Simulation summary

Formula  System  Functional  Remark  Reaction energy (from the separated reactants to the adsorbed products) [eV]
a-HfO2 slab with 6.7 surface OH per nm²  reaction [C2H5S2]* + HfCl4 → Cl* + [C2H5S2]HfCl3 at a full inhibitor layer of 1,2-ethanedithiol (bound by ethanedithiol + OH* → C2H5S2* + H2O; 3.3 per nm²), 1.19 nm² supercell  HSE06-D3(BJ)//r2SCAN+rVV10  not checked against measurements; one patch of a glass that a learned potential made  -1.44